DFT results

ZrPI (P3m1) was studied in PBE+D3(BJ), where its formation energy equals -0.97 eV per atom.
Within GGA-PBEsol, ordered Zn₀.₅Cd₀.₅TiO₃ (R3) is found to have a formation energy of -2.42 eV per atom.
Within PET-MAD-S 1.6 (machine-learned potential), ordered InAs₀.₇₅P₀.₂₅ (P-43m) is found to have a formation energy of -0.38 eV per atom.
Al₆O (R-3m) was studied in SCAN (remark: doubtful: it includes the strain energy of another functional's geometry), where its formation energy equals -0.54 eV per atom.